[r²SCAN+SOC] (001) Ti2Ru surface (Cmcm), 11.0 Å film (remark: doubtful: it includes the strain energy of another functional's geometry): surface energy = 2.38 J/m²
[HSE06] MgPdGa, (10-10) thin film, about 8 Å thick (on the ordered crystal's own axes), with In for the outermost Ga: density of states within about 0.2 eV of the Fermi level = 0.341 states/eV per atom